Computed values

Formula  Space group  System  Functional  Remark  Result
the reaction SiH(CH3)3* → SiH(CH3)2* + CH3* on Ir(111) precovered with 11.6 F per nm²  -  1.03 nm² cell  harmonic transition-state theory on optB88-vdW//rev-vdW-DF2  the same calculation in rev-vdW-DF2 missed its lab check on clean surfaces' barriers; an adsorbed state may be short-lived; only an estimate, as no saddle converged; may be too fast, as any rise to the separated fragments isn't counted  log10(kf/s⁻¹) at 200 °C 2.6; log10(kf/s⁻¹) at 300 °C 4.1; log10(kf/s⁻¹) at 400 °C 5.1
theta-Al2O3  C2/m  vacancy of Al next to interstitial H, charge -1, Cs symmetry, local vibrational mode: the only one, mainly a stretch of O-H  r2SCAN  -  harm. freq. 3633 1/cm; harmonic LVM frequency ω after D-for-H substitution at the defect 2644 1/cm; harmonic vibrational frequency with ¹⁸O substituted for ¹⁶O at an O site 0.97 Å from the defect H atom 3622 1/cm
alpha-GaN  -  Be_{Ga}-Mn_{Ga} associate, charge +1, spin 1, about Cs symmetry, nucleus: N with 1 Mn at 1.83 Å and 3 Ga at 2.02 to 2.04 Å, 1.83 Å from the atom with the most spin, mean of 2 alike  PBEsol on HSE06 geometries  -  a_iso(¹⁴N) -1.45 MHz; dipolar hyperfine coupling T of ¹⁴N (A∥ = A_iso + 2T) -1.19 MHz; ¹⁴N nuclear quadrupole coupling constant 0.68 MHz; spin density integrated over the atom's Voronoi cell 0.013 electrons
amorphous Ga-Zn oxide (Ga:Zn = 2:1)  -  O atom (bonded to 2 Ga and 1 Zn at 1.85 to 1.94 Å), defect-free, quenched sample 3  r²SCAN with semicore states  such values missed their lab check; a learned potential made the glass  ¹⁷O quadrupole coupling constant (C_Q) 5.67 MHz
o-HfO2  Pca2_1, no. 29  Si_{Hf}-Zr_{Hf} associate, charge +1, spin 1/2, about C1 symmetry, nucleus: O with 1 Zr at 2.00 Å and 2 Hf at 2.13 to 2.22 Å, 2.84 Å from the atom with the most spin  r²SCAN on HSE06 geometries  the electron may be partly the host's own; in a test radical the isotropic part was over 25% off the all-electron value  ¹⁷O A_iso -6.49 MHz; ¹⁷O anisotropic HFCC A_aniso (A∥ = A_iso + 2A_aniso) -5.27 MHz
MgO  Fm-3m  B on Mg's site next to Sc on Mg's site, charge 0, C1 symmetry  r2SCAN  -  ⟨d(B–O)⟩ over 2 O neighbors of the defect B 1.487 Å; net spin magnetic moment 0 μ_B
N_O near the a-HfO2/a-InGa3Zn2O8 interface  -  d_int = 2.3 Å (in a-InGa3Zn2O8, from interface #1)  TASK  one site in one model; includes a wider rearrangement of the stack; the same calculation in HSE06 missed its lab check  defect level (+1/0) above EV of a-InGa3Zn2O8 1.17 eV; defect level (0/-1) above EV of a-InGa3Zn2O8 1.33 eV
amorphous Si3N4 with 4.3 F and 4.3 NH per nm²  -  etch step (*N)2(*NH)SiF + HCl(g) → (*N)(*NH)SiClF + *NH (HCl breaking the Si-N back bond (to *N)), at the Si that starts bonded to F at 1.59, N at 1.69, N at 1.80 and N at 1.84 Å, whose 1.80 Å bond breaks, 1.16 nm² cell  RPBE//r²SCAN+rVV10  not checked against measurements; one patch of a glass that a learned potential made; one site of one small amorphous model; the surface is metastable, as it has a lower form  binding energy of the reactant to the surface (negative if bound) -0.06 eV; reaction energy from separated reactants to product at the most favorable site found -1.05 eV
reaction Ru(dmpd)2* → Ru(dmpd)* + dmpd* on Ru(10-11)  -  dmpd: 2,4-dimethylpentadienyl  RPBE//rev-vdW-DF2  this method puts whole depositions too far uphill  ΔE of reaction with adsorbates at infinite separation -2.94 eV
Al(CH3)2Cl(ads) → Al(CH3)Cl(ads) + CH3(ads) on the Al-terminated (100) surface of RuAl at a CH3 precoverage of 6.5 nm⁻²  -  A = 1.07 nm²  harmonic transition-state theory on rev-vdW-DF2  this method missed its lab check on clean surfaces' barriers; the saddle has no imaginary mode on a rigid slab; the layer rearranges into a higher form than its reference, and a lower one may exist; may be too fast, as any rise to the separated fragments isn't counted  log10 of the unblocked reaction probability per gas-surface encounter at 300 °C (no blocking by the layer) -14.8
bare Co(0001) surface  -  ordered monolayer of the phosphonic acid C12H11O3P (R-PO(OH)2 → RPO3H* + ½ H2, R = biphenyl-4-yl), packing density 3.81 molecules/nm², 2 per supercell  optB88-vdW on rev-vdW-DF2 geometries  not checked against measurements; noisy by about 0.05 eV  bare-substrate work function 5.23 eV
4H-SiC  -  P dopant on a C site adjacent to a vanadium dopant on a Si site, lowest-energy configuration for each charge state  HSE06  not checked against measurements  lowest eigenvalue of the elastic dipole tensor in charge state 0 (positive for lattice expansion) 13.0 eV; middle principal value of the elastic dipole tensor Pij at q = 0 (positive = expands the crystal) 26.2 eV; P1 in the 0 charge state (elastic dipole principal values ordered P1 ≥ P2 ≥ P3, positive for dilatation of the crystal) 26.2 eV
amorphous In-Ga oxide (In:Ga = 1:5)  -  Ga atom (bonded to 4 O at 1.83 to 1.85 Å), defect-free, quenched sample 6  LAK on r²SCAN geometries  such values missed their lab check; a learned potential made the glass  ⁷¹Ga C_Q 5.3 MHz
β-Ga2O3  C2/m  Zr on Ga's site next to a vacancy of O, on the Ga site with 6 O neighbours at a mean 2.00 Å and the O site with 3 Ga neighbours at a mean 1.87 Å, net spin 1 μB at charge +2 and 0 μB at charge +1, in a metastable form at charge +2  HSE06  one charge is never the lowest (negative U); the pair isn't bound at some charges; from an extrapolated curve; such barriers missed their lab check, and real ones can be far lower  Eb,n (classical, CC diagram, q = +2 before capture) 0.28 eV
TaTiN2  I4_1/amd, no. 141  vacancy-assisted Ge migration, alloy with ordered site occupancy, diffusing atom at a N lattice site, forming a pair with a missing N atom  PBEsol on r²SCAN geometries  not checked against measurements  vacancy–solute binding energy, positive for attraction 0.72 eV
3C-SiC (F-43m) with Zn on 3.12% of the C sites (1.5×10²¹ cm⁻³)  -  periodic array of neutral dopants, at the undoped r2SCAN lattice, no spin-orbit coupling  HSE06 on r²SCAN geometries  not checked against measurements; a negative gap means that bands overlap  energy separation of filled and empty bands in the doped crystal at the calculated k-points -0.029 eV
gas-phase dissociative electron attachment e⁻ + GeCl2(NHMe2) → GeCl(NHMe2)⁻ (as loosely held pieces) + Cl  -  -  CCSD(T)//ωB97X-D3(BJ)  not checked against measurements  thermochemical onset at 0 K 3.59 eV
bixbyite In2O3  Ia-3, no. 206  Na_{In}, at the In site with 6 O neighbors (average distance 2.18 Å), spin moment 1 μB in the -1 charge state and 0 μB in the -2 charge state  r2SCAN  one charge is never the lowest (negative U)  ΔQ (-1/-2) 0.96 amu^½ Å; largest shift in atomic position between the relaxed -1 and -2 charge states 0.04 Å
non-crystalline In-Zn oxide of metal composition In:Zn = 2:1  -  O atom (bonded to 3 In and 1 Zn; 2.97 Å from the defect) at interstitial H (charge -1; as a hydroxyl; nearest metals Zn at 2.5 Å, Zn at 2.6 Å, In at 2.7 Å, In at 2.8 Å and In at 2.9 Å)  LAK on r²SCAN geometries  such values missed their lab check; a learned potential made the glass; metals trap two of the electrons, and in HSE06 such forms are almost never as stable as charge +1; includes a lasting rearrangement of the glass; the sign means little, as η is near 1  ¹⁷O quadrupole coupling constant (C_Q) -1.42 MHz
Si(100)-2×1 slab with the dangling bond of every dimer atom saturated by one H  -  reaction Si-H* + InMe2(dmp) → Si-InMe(dmp)* + CH4 (ligand exchange on a hydrogen-ended surface; dmp = 3-dimethylaminopropyl), simulation cell of area 1.18 nm²  rev-vdW-DF2//r²SCAN+rVV10  not checked against measurements  activation energy from the adsorbed state 1.18 eV; energy of the transition state with respect to the infinitely separated reactants 0.63 eV; Ea,rev (from adsorbed products) 1.94 eV
TiN  Fm-3m  P trapped at a vacancy of Ti  RPBE on rescaled r²SCAN geometries  not checked against measurements; the small cell strains the interstitial, raising its energy  log10 of the vacancy concentration per host atom required to trap 50% of the P at 100 °C -66.4; log10 of the vacancy concentration per host atom required to trap 50% of the P at 400 °C -37.0; log10 of the vacancy concentration per host atom required to trap 50% of the P at 800 °C -23.3
gas-phase dissociative ionization e⁻ + MnCp(CO)(OH2) → Mn(CO)(OH2) + Cp⁺ + 2 e⁻  -  -  B2GP-PLYP-D3(BJ)//ωB97X-D3(BJ)  not checked against measurements; a ground state's spin is unsure; spin-contaminated  thermochemical onset at 0 K 11.75 eV
free-standing (100) ZnO slab (bct, P42/mnm) comprising 6 cation layers  -  orientation referred to a 5.5 Å × 5.5 Å × 3.3 Å cell, 2×1 periodic cell, after adsorption of 2 HF per 36 Å² on each face  LDA on r²SCAN+rVV10 geometries  not checked against measurements; sensitive to the arrangement of H  abs(E_vac(top face) − E_vac(bottom face)) 0.00 eV
two-HF pathway for Si–N cleavage of the silicon nitride model cluster Si(NHSiH3)(OH)2-NHSiH3 in water  -  3 more waters included explicitly, 1 mol dm⁻³ etchant with its components already associated, proceeds associatively  LC-ωPBE-D3(BJ)/SMD//B3LYP-D4  this method missed its lab check; the change with temperature is unreliable; ωB97M-V's Si-N barriers are far below those from measured etch rates  log10 of the Eyring rate constant per bond (s⁻¹) at 80 °C and 1 M preassociated etchant 4.4
a bilayer of GaSe-type Ga2SSe (S-Ga-Ga-Se from the bottom) on SnS2 in AbC BccB stacking  -  sites lettered from the bottom, anions in capitals, strained to a common lattice  HSE06-D3(BJ) on r²SCAN+rVV10 geometries  not checked against measurements; sensitive to the layer spacing, which this method didn't relax  energy relative to AbC AbbA stacking 3.12 meV per unit cell
interstitial Ga near the interface of amorphous Al2O3 on amorphous InGaZn4O7  -  0.2 Å into the amorphous Al2O3 from interface 1, bonded to 4 O at charge +3, bonded to 3 O + 2 Zn at charge +1  HISS  one site in one model; includes a wider rearrangement of the stack; the defect moves or rebonds away from this site; not converged with the cell's size; its depth differs with its charge; the same calculation in HSE06 missed its lab check  Hubbard U of the defect level, U_eff, with q = +2 as the middle charge state -1.35 eV
(110)-oriented GaP surface, otherwise free of adsorbates  -  reaction Al(CH3)2* → AlCH3* + CH3* (decomposition of an adsorbed fragment; the group's CH3 moves to a surface Ga atom that is bonded to its site, and its Al atom bonds to a surface P atom that is two bonds from its site) at two bonded surface atoms (Ga-CH3 and P-Al(CH3)2), simulation cell of area 1.25 nm²  transition-state theory on HSE06-D3(BJ)//r²SCAN+rVV10  r2SCAN+rVV10 missed its lab check on barriers; the surface rearranged as it relaxed  log10 of the forward rate constant in s⁻¹ from the reactant state at 400 °C 9.7; log10 of the forward rate constant in s⁻¹ from the reactant state at 550 °C 10.3; log10 of the forward rate constant in s⁻¹ from the reactant state at 700 °C 10.6
hydroxylated rutile SnO2(110) with 4.7 terminal OH and 4.7 bridging OH per nm²  -  reaction O-H* + O-SnCl3* → (O)2SnCl2* + HCl (later ligand exchange; following O-H* + SnCl4 → O-SnCl3* + HCl; the grafted Sn is bonded to one O and one OH of the surface), surface supercell of 1.29 nm²  r²SCAN+rVV10  this method missed its lab check on barriers; sensitive to the slab's thickness  activation energy 1.01 eV; activation energy of the reverse reaction starting from the adsorbed products 0.20 eV; overall reaction barrier, maximum energy rise from any state to a subsequent state, including product desorption 1.31 eV
hydroxylated α-cristobalite SiO2(101) (single silanols, 4.9 OH/nm²)  -  N atom (in C2H7Cl2HfN2; bonded to H, N and Hf) of the adsorbed product of the step O-HfCl3* + Me2NNH2 → O-HfCl2(NHNMe2)* + HCl (earlier: HfCl4 binds at O-H and loses Cl as HCl), coverage = 0.61/nm2  r²SCAN+rVV10  the product may have lower forms  length of the N–H bond 1.01 Å; bond distance R(N–N) 1.42 Å; length of the N–Hf bond 1.99 Å; height h above the top non-H atom of the adsorbate-free slab 2.8 Å
added Ru atom in a-MgAl2O4  -  EF = (E_VBM + E_CBM)/2  r²SCAN+rVV10 on r²SCAN geometries  not checked against measurements; a learned potential made the glass  preferred charge state 1 e
bare (110) surface of GaAs  -  etch step CH2F2(g) → CH2F (on 1 As) + F (on 1 Ga) (CH2F2 breaking its C-F bond), in-plane cell area of 1.35 nm²  transition-state theory on r²SCAN+rVV10  not checked against measurements  log10 of the reaction rate per free site in s⁻¹ from the gas phase at 1 Torr and 25 °C -6.4; log10 of the reaction rate per free site in s⁻¹ from the gas phase at 1 Torr and 250 °C -2.9; log10 of the reaction rate per free site in s⁻¹ from the gas phase at 1 Torr and 600 °C -0.8; log10 of the forward rate constant (s⁻¹) at 25 °C, starting from the adsorbed reactant -1.7; log10 of the forward rate constant (s⁻¹) at 250 °C, starting from the adsorbed reactant 4.1; log10 of the forward rate constant (s⁻¹) at 600 °C, starting from the adsorbed reactant 7.2
a-InGaZnO (In:Ga:Zn = 2:1:3)  -  Zn atom (bonded to 4 O and 1 H; to 4 O without the defect; 1.86 Å from the defect) at interstitial H (charge -1; as H on metal; nearest metals Zn at 1.7 Å, Zn at 1.8 Å, Zn at 1.9 Å, Ga at 3.5 Å and In at 3.5 Å)  HSE06 on r²SCAN geometries  such values missed their lab check; a learned potential made the glass; usually not the lowest form at this charge; includes a lasting rearrangement of the glass  ⁶⁷Zn quadrupole coupling C_Q (eQV_zz/h) 23.0 MHz